Gd3Si6N11 in P4bm, no. 100; r2SCAN+rVV10; shear modulus G: 105 GPa; Young's modulus E: 257 GPa
GdAuO3 (101) surface in Pbcm, no. 57; DFT (r2SCAN); surface formation energy: 1.1 J m-2
LiLa4Te5 (130) surface in I4, no. 79; r2SCAN+rVV10; surface formation energy: 0.5 J m-2
Hf3N4 in C2/c; DFT (r2SCAN); shear modulus G: 113 GPa; Young's modulus E: 287 GPa
TlSrHfSbO6 in F-43m, no. 216; G0W0 from r2SCAN (with r2SCAN's spin-orbit coupling added); theoretical G0W0+SOC direct band gap: 4.24 eV; lowest direct bandgap relative to the fundamental bandgap (one-shot GW with spin-orbit interaction): 0.00 eV
NiRhAl2 in Fm-3m, no. 225; r2SCAN+rVV10; crystallographic density D_x: 7.14 g cm⁻³; energy relative to the most stable decomposition products: 61 meV per atom; cohesive energy: 5.41 eV per atom; Fermi-level density of states: 0.60 per eV per atom
SrIr4Al2Si2 in P4/nmm, no. 129; DFT (r2SCAN); volume: 16 A^3/atom
KLa3B24 in Im-3m, no. 229; DFT (r2SCAN); magnetic moment: 0.0 Bohr magnetons per atom
LiMgNiScO4 in P4/mmm, no. 123; r2SCAN+U; largest site-resolved magnetic moment: 1.66 μ_B; magnetization: 0.00 T; min(E_non-FM) − E_FM: -84 meV per magnetic atom
ScRu2Al2 in I4/mmm, no. 139; DFT (r2SCAN); crystallographic density D_x: 6.71 g cm⁻³; energy relative to the most stable decomposition products: -11 meV per atom; cohesive energy: 5.48 eV per atom; Fermi-level density of states: 0.43 per eV per atom
YInTe2 in P6_3/mmc, no. 194; r2SCAN+rVV10; magnetic moment: 0.0 Bohr magnetons per atom
TaWC2 in P63/mmc, interstitial H; DFT (r2SCAN); binding energy of an extra hydrogen atom to the host lattice: -1.92 eV; volume change on inserting one H atom: 2.5 Å³; change in the cell's net magnetic moment due to a single hydrogen interstitial: 0.00 μ_B